| Formula | Space group | System | Theory | Remark | Result |
|---|---|---|---|---|---|
| MoCl5 adsorbed on bare wurtzite ZnO(10-10) | - | coverage 0.75 per nm², intact | r2SCAN+rVV10 | not checked against measurements; a bond of the surface opens | adsorption energy E_ads (negative = exothermic) -3.75 eV |
| corundum (Al2O3) | - | Y-La pair (Y_Al–La_Al), most favourable atomic arrangement for each defect charge | r²SCAN | one charge would lose its carrier to a band; not checked against measurements | (2+/+) thermodynamic transition level above the valence band edge -0.13 eV; dε(+2/+1)/dP, referenced to the VBM -4 meV/GPa; d[E_C − ε(+2/+1)]/dP 53 meV/GPa |
| a single Zn adatom at a close-packed step of Mo(110) | - | - | r2SCAN+rVV10 | the slab's magnetism may be an artefact | ΔE(terrace → step foot) -0.676 eV |
| H_i near SiO2 on polar-face 4H-SiC (model 3) | - | 4.7 Å into the 4H-SiC from interface 2, the C face, (000-1), of 4H-SiC against SiO2, bonded to 1 C at charge +1, bonded to 3 Si at charge -1 | r²SCAN | one site in one model; the same calculation in HSE06 missed its lab check | +1/-1 trap level above the valence band edge of 4H-SiC 1.43 eV |
| wurtzite AlN | P63mc, hexagonal | Y-Si pair (Y_Al–Si_Al), charge -1, C1 symmetry, atom: the defect's Si, with 4 N and 1 Al as neighbours | r²SCAN | - | on-site IFC along the stiffest principal axis (rest of the lattice fixed) 28.3 eV/Å²; middle eigenvalue of the on-site force-constant matrix with all other atoms held fixed 22.8 eV/Å²; smallest eigenvalue of the on-site force-constant matrix with all other atoms held fixed 12.2 eV/Å² |
| missing O atom with H added, near the boundary of amorphous La2O3 on amorphous SiO2 | - | in the amorphous SiO2, 1.6 Å away from interface 1 | HSE06 | one site in one model; a metastable level; this method missed its lab check | thermodynamic transition level ε(0/-1) relative to the valence band maximum of amorphous La2O3 2.81 eV |
| In in place of one Ti atom 5.1 Å below the Si/Ti-terminated Ti5Si3(0001) surface | - | - | rev-vdW-DF2 | - | height of In relative to the top atomic plane of the clean surface -5.09 Å; shift of In from its lattice site 0.18 Å; In–Si nearest-neighbour distance 2.68 Å; In–Ti nearest-neighbour distance 3.01 Å; AIM atomic charge q_In -0.18 e; maximum relaxation distance of any host atom 0.28 Å |
| polar Pca2₁ ZrO2 with cation-site fractions of 3.12% Ca and 6.25% Nb | - | stress-free cell, one SQS of composition Zr29Nb2CaO64, uniform +P to -P reversal, polar ↔ spacer layers | r²SCAN | not checked against measurements; another path to the same state is lower | energy barrier to polarisation reversal, ΔE_b 67.3 meV per formula unit |
| ZrO2 in the tetragonal P42/nmc structure with Sc replacing 12.5% of the cations, charge-balanced by vacancies on 3.12% of the O sites | - | Zr28Sc4O62 SQS supercell, one configuration, matched to the polar phase's (001) plane at 0% biaxial strain, own lowest-energy orientation | r2SCAN+rVV10 | - | ρ 5.756 g/cm³; effective infrared-active mode frequency 233 cm^-1 |
| amorphous In-Ga-Zn oxide (In:Ga:Zn = 3:1:1) | - | O atom (bonded to 4 In; 3.37 Å from the defect) at interstitial H (charge -1; as a hydroxyl; nearest metals In at 2.7 Å, In at 2.7 Å, In at 2.7 Å, In at 2.8 Å and Ga at 3.1 Å) | r²SCAN | such values missed their lab check; a learned potential made the glass; metals trap two of the electrons, and in HSE06 such forms are almost never as stable as charge +1; includes a lasting rearrangement of the glass | oxygen-17 quadrupolar coupling C_Q -3.12 MHz; η (EFG) 0.30 |
| IrSi | Pnma, orthorhombic | interstitial He atom, lowest-energy site, He coordinated by 4 Si and 5 Ir | r²SCAN | - | QTAIM atomic charge q(He) -0.14 e; Bader atomic volume of helium 3.7 Å^3 |
| amorphous In-Ga-Zn oxide (In:Ga:Zn = 2:1:1) | - | In atom (bonded to 6 O at 2.08 to 2.58 Å), defect-free, quenched sample 8 | LAK on r2SCAN geometries | such values missed their lab check, which had only other elements; a learned potential made the glass | ¹¹⁵In nuclear quadrupole coupling constant (C_Q) 232 MHz |
| gas-phase reaction Mo(CH2CHCH2)4 + HCl → Mo(CH2CHCH2)3Cl + CH3CHCH2 | - | - | transition-state theory with Eckart tunneling on PBE0-D3(BJ)//ωB97X-D3(BJ) | the same calculation in ωB97M-V missed its lab check on rates | log₁₀ of the second-order rate constant (cm³ molecule⁻¹ s⁻¹) in the infinite-pressure limit at 100 °C -23.0; log₁₀ of the second-order rate constant (cm³ molecule⁻¹ s⁻¹) in the infinite-pressure limit at 200 °C -20.9; log₁₀ of the second-order rate constant (cm³ molecule⁻¹ s⁻¹) in the infinite-pressure limit at 300 °C -19.4; log₁₀ of the second-order rate constant (cm³ molecule⁻¹ s⁻¹) in the infinite-pressure limit at 400 °C -18.4 |
| InAl3As4 | P-43m, cubic | interstitial Pt atom, alloy with an ordered atomic arrangement | DD-RSH-CAM | a lower state may be missing; this method missed its lab check on levels | ZPL energy for electron capture by the +1 charge state 1.84 eV; structural relaxation energy after a defect of charge +1 captures an electron 0.42 eV; average phonon energy for electron capture in charge state +1 23 meV; lower bound on the Huang–Rhys factor S for electron capture in charge state +1 18.5; classical electron capture barrier for charge state +1 1.20 eV; PL band maximum ħω_max for radiative capture of a CBM electron in charge state +1 1.42 eV |
| amorphous Ga-Zn oxide (Ga:Zn = 1:1) | - | Zn atom (bonded to 2 O and 1 H; to 3 O without the defect; 1.71 Å from the defect) at an O vacancy holding one H (charge +1; as H on metal; the missing O was bonded to 2 Ga and 1 Zn; nearest metals Ga at 1.8 Å, Zn at 2.0 Å, Ga at 2.8 Å, Ga at 3.5 Å and Ga at 3.6 Å) | HSE06 on r2SCAN geometries | such values missed their lab check; a learned potential made the glass | ⁶⁷Zn C_Q 44.1 MHz |
| 4H-SiC | P63mc, hexagonal | F-Al pair (F_C–Al_Si), 4H polytype, charge +1, spin 1/2, on the hexagonal site of Si and the quasi-cubic site of C, about Cs symmetry, nucleus: F with 1 Si at 1.77 Å and 1 Al at 1.95 Å, part of the defect, 2.48 Å from the atom with the most spin | r2SCAN on HSE06 geometries | this charge is never the stable one | Voronoi spin population of the atom 0.121 electrons |